Calculated properties

1. monoclinic Cu1 Fe1 Mg1 O3 in Cc, #9: r2SCAN+U mean atomic volume 12.0 A^3/atom
2. hexagonal Ag1 Fe3 Ru3 in P6/mmm, #191: r2SCAN mean atomic volume 13.6 A^3/atom
3. Sr2CuNiCoFeN4 in P2: r2SCAN mean atomic volume 13.8 A^3/atom
4. cubic Ba3 Pb1 Po3 Te1 in Pm3̄m, #221: r2SCAN+rVV10 mean atomic volume 43.0 A^3/atom